With r2SCAN meta-GGA, we obtain for a neutral Ca vacancy in Ca2Ir2Si [C2/c] (Ca-rich) a formation energy before geometry optimization of 3.17 eV and a change in total magnetic moment of 0.0 μ_B.
With r²SCAN+rVV10 with HSE06 band edges, we obtain for a missing oxygen atom in Bi2WO10Te2 [No. 15] (8f position, fractional coordinates 0.0, 0.1, 0.9, synthesis conditions most favouring the defect) a formation energy ΔEf with the Fermi level at the center of the bandgap of 1.27 eV.